When Mg₂AuGa₃ in #156 is calculated with r2SCAN, with independent particles, the 193 nm k value of the film is 1.92, the optical constant n of the film at a wavelength of 193 nm is 0.61 and the film thickness required to reach an optical density of 3 at 193 nm is 61 nm.
When Sc₄AsTe₃ in #65 is calculated with r2SCAN+rVV10, with independent particles, the 193 nm k value of the film is 1.76 and the optical constant n of the film at a wavelength of 193 nm is 1.96.
When LiLa₂IrO₆ in #14 is calculated with r2SCAN with the gap of HSE06, with independent particles, the 193 nm k value of the film is 0.28 and the optical constant n of the film at a wavelength of 193 nm is 2.63.
We ran r2SCAN with the gap of HSE06, with independent particles on SnAs₄S₇ in #164 and found that its 193 nm k value of the film is 1.86 and its optical constant n of the film at a wavelength of 193 nm is 0.91.
When MgGa₂SiN₄ in #121 is calculated with r2SCAN+rVV10 with the gap of HSE06, with independent particles, the 193 nm k value of the film is 0.43 and the optical constant n of the film at a wavelength of 193 nm is 2.71.
We ran r2SCAN, with independent particles on ZrTi₃N₄ in #65 and found that its 193 nm k value of the film is 1.74, its optical constant n of the film at a wavelength of 193 nm is 2.39 and its film thickness required to reach an optical density of 3 at 193 nm is 59 nm.
We ran r2SCAN, with independent particles on AuGe₄ in #68 and found that its 193 nm k value of the film is 2.24 and its optical constant n of the film at a wavelength of 193 nm is 0.89.
We ran r2SCAN, with independent particles on HfTi₂N in #65 and found that its 193 nm k value of the film is 2.11, its optical constant n of the film at a wavelength of 193 nm is 1.72 and its film thickness required to reach an optical density of 3 at 193 nm is 51 nm.